Q: What does PET-MAD, in a cluster expansion on structures that the potential relaxed and DFT didn't give for Pd5Au4Sn in #65 (pair: Au Pd) (remark: or higher)?
A: The temperature for complete loss of chemical long-range order from an MLIP cluster expansion (CE) is 4000 K.